Calculated properties

- InGa3N3As (space group P3m1, No. 156): LDA average DOS within approximately ±0.2 eV of the Fermi level 0.118 states/eV per atom
- CuZrN2 (space group R-3m, No. 166): LDA average DOS within approximately ±0.2 eV of the Fermi level 0.930 states/eV per atom, Fermi velocity averaged over the Fermi surface 2.770 10⁵ m/s, max. atomic spin moment ms 0.000 μB
- L12 MgAg3: PBEsol (remark: doubtful) average DOS within approximately ±0.2 eV of the Fermi level 0.279 states/eV per atom, Fermi velocity averaged over the Fermi surface 12.55 10⁵ m/s
- MoNb2CN2 (space group P3m1, No. 156): LDA average DOS within approximately ±0.2 eV of the Fermi level 0.518 states/eV per atom
- NaCl-type lanthanum antimonide: r2SCAN+rVV10 average DOS within approximately ±0.2 eV of the Fermi level 0.084 states/eV per atom
- MoSb2 (space group Pnnm, No. 58): r²SCAN average DOS within approximately ±0.2 eV of the Fermi level 0.692 states/eV per atom
- BaSrFeBiSe6 (space group F-43m), at 0.5 GPa: PBE average DOS within approximately ±0.2 eV of the Fermi level 0.879 states/eV per atom, near-EF spin polarization -21.47 %, max. atomic spin moment ms 2.609 μB
- HfTaMoSi6 (space group P2): PW91 average DOS within approximately ±0.2 eV of the Fermi level 0.285 states/eV per atom
- Mg2ScPO2 (space group I4/mmm): PBEsol average DOS within approximately ±0.2 eV of the Fermi level 0.018 states/eV per atom
- WVSeTe3 (space group P3m1, No. 156), ε_biax = -1.2% in the (0001) plane: optB88-vdW average DOS within approximately ±0.2 eV of the Fermi level 0.214 states/eV per atom, near-EF spin polarization -23.28 %, max. atomic spin moment ms 0.952 μB
- HfZrTiSe6 (space group P3m1, No. 156): PBEsol average DOS within approximately ±0.2 eV of the Fermi level 0.482 states/eV per atom
- NiZnAl2 (space group P21/m): PBE average DOS within approximately ±0.2 eV of the Fermi level 0.307 states/eV per atom